Simulation summary

HSE12 gives a (100) slab of tetragonal Cr₈N (P4₂/mnm, tetragonal) (slab thickness = 12.4 Å) a near-Fermi-level density of states (DOS, window half-width ≈ 0.2 eV) of 0.443 states/eV per atom.